Computed values

According to B2GP-PLYP-D3(BJ)//ωB97X-D3(BJ), gas-phase HO2 fragmenting into OH and atomic oxygen (parent molecule: hydroperoxyl radical) (remark: not checked against measurements) has a BDE(0 K) of 2.63 eV.